Computed values

Ag<sub>3</sub>Hg<sub>2</sub>In<sub>3</sub>Te<sub>8</sub> [P-4] was studied in r2SCAN meta-GGA, where its a equals 6.534 Å and its c-axis lattice parameter equals 12.90 Å.